Within PET-OMAD-S+D3(BJ) (machine-learned potential), GaInS3 (space group R3m) is found to have a formation energy per atom of -0.7 eV/atom.
C4H6N2O2Ge (space group Pmmn) was studied in SevenNet-l3i5+D3(BJ) (machine-learned potential), where its formation energy per atom equals -0.3 eV/atom.